* Ba3SiO5 (space group I4/mcm), gap: HSE06, wavelength: 589, thickness: 500: an independent-particle absorption spectrum with spin-orbit coupling (r2SCAN, with HSE06's shift) calculated absorption onset offset E_onset − Eg including SOC 0.54 eV, SOC-included refractive index at a wavelength of 589 nm 1.87, optical birefringence at λ = 589 nm with spin-orbit interaction 0.010